{"formula": "ScZrRhCu intermetallic", "sg": "F-43m", "case": "ε_biax = +2.25% in the (001) plane, all other strains zero", "xc": "PET-OMAD-S (machine-learned potential)", "total energy per atom referenced to zero strain [meV per atom]": 14.11, "average in-plane normal stress (+ tensile, − compressive) [GPa]": 5.762}
{"formula": "gallium aluminum phosphide Ga5AlP6", "sg": "C222", "xc": "PET-OMat-S (machine-learned potential)", "formation energy per atom [eV/atom]": -0.46}
{"formula": "cesium rubidium lithium fluoride CsRbLi4F6", "sg": "Cmmm", "xc": "HSE06 hybrid DFT", "CBM effective mass [m_e]": 0.56}
{"formula": "LiYAuTl intermetallic", "sg": "F-43m", "xc": "r2SCAN meta-GGA", "density [g/cm3]": 10.20, "mean nearest-neighbor separation [Å]": 2.973, "unit cell dimension a [Å]": 6.866, "average of the 8 shortest interatomic distances from the Tl site [Å]": 2.973}
{"formula": "CdSiS3", "sg": "R-3", "xc": "WC", "remark": "doubtful: it includes the strain energy of another functional's geometry", "formation energy per atom [eV/atom]": -0.55}
{"formula": "Ga2SeS4", "sg": "C2/m", "xc": "r2SCAN+D3(BJ)", "formation energy per atom [eV/atom]": -0.57}
{"formula": "AgAu intermetallic", "sg": "P4/nmm", "case": "with the lattice vectors of AgIn", "xc": "HSE03+SOC", "theoretical E_gap [eV]": 0.00}
{"formula": "TaW3 intermetallic", "sg": "Immm", "case": "(001)-plane biaxial strain: -2%", "xc": "r2SCAN meta-GGA", "wavenumber of the lowest-lying optical phonon at the Brillouin zone centre (negative if imaginary) [cm-1]": 140.9}
{"formula": "KLiGeCl6", "sg": "F-43m", "xc": "HSE06 hybrid DFT", "remark": "without LO-TO splitting", "highest phonon wavenumber at q = 0 (without LO–TO splitting) [cm-1]": 330}
{"formula": "Ca3CdF4Cl4", "sg": "Pm", "xc": "rVV10", "theoretical E_gap [eV]": 3.70}
{"formula": "thallium gallium fluoride TlGaF6", "sg": "R-3", "xc": "HSE06 hybrid DFT", "wavenumber of the lowest-lying optical phonon at the Brillouin zone centre (negative if imaginary) [cm-1]": 110.8}
{"formula": "HfRuIrAl intermetallic", "sg": "F-43m", "xc": "HSE06 hybrid DFT", "remark": "doubtful", "CBM effective mass [m_e]": 0.23}
{"formula": "K2OsO2BrCl3", "sg": "Fmm2", "xc": "DFT-LDA", "max. Γ phonon freq. (computed cell) [cm-1]": 939.3}
{"formula": "Ta3V3CN2", "sg": "P3m1", "xc": "GGA-PBEsol", "V/N [Å³/atom]": 11.9}
{"formula": "LiRb2TeF", "sg": "P4/mmm", "xc": "SevenNet-l3i5 (machine-learned potential)", "remark": "without LO-TO splitting", "highest phonon wavenumber at q = 0 (without LO–TO splitting) [cm-1]": 207}
{"formula": "La2Pt4ZnAg3", "sg": "C222", "case": "-1% biaxial strain in the (100) plane", "xc": "GGA-PBEsol", "remark": "without LO-TO splitting", "highest phonon wavenumber at q = 0 (without LO–TO splitting) [cm-1]": 200}
{"formula": "hafnium tantalum niobium carbide HfTaNbC2", "sg": "Imm2", "case": "(001)-plane biaxial strain: -2%", "xc": "optB88-vdW", "electronic DOS in a window of about ±0.2 eV centered on the Fermi energy [states/eV per atom]": 0.289}
{"formula": "Ti6In2ON", "sg": "Fm-3m", "xc": "GGA-PBEsol", "density [g/cm3]": 6.340, "mean nearest-neighbor separation [Å]": 2.241, "unit cell dimension a [Å]": 8.305, "average distance between N and its 6 nearest neighbours [Å]": 2.064, "average distance between O and its 6 nearest neighbours [Å]": 2.089}
{"formula": "PbSi3Ge4", "sg": "R3m", "xc": "BLYP", "formation energy per atom [eV/atom]": 0.14}
{"formula": "SrMgGa2 intermetallic", "sg": "Fm-3m", "xc": "mBEEF", "V/N [Å³/atom]": 24.4}
{"formula": "lithium sodium tantalum sulfide Li2NaTaS4", "sg": "P-42m", "case": "(001)-plane biaxial strain: +4.5%", "xc": "evGW@r2SCAN", "theoretical E_gap [eV]": 6.71}
{"formula": "CdZn3S3Te", "sg": "P3m1", "case": "-0.75% strain applied along the [1-100] axis", "xc": "Stillinger-Weber (force field)", "total energy per atom referenced to zero strain [meV per atom]": 0.521, "uniaxial stress (tension positive) [GPa]": -0.942}
{"formula": "WMo2 intermetallic", "sg": "Fd-3m", "xc": "SevenNet-l3i5 (machine-learned potential)", "remark": "without LO-TO splitting", "highest phonon wavenumber at q = 0 (without LO–TO splitting) [cm-1]": 310}
{"formula": "beryllium mercury zinc sulfide Be2HgZnS4", "sg": "P3m1", "xc": "PBEsol+D3(BJ)", "theoretical lowest direct bandgap [eV]": 0.982}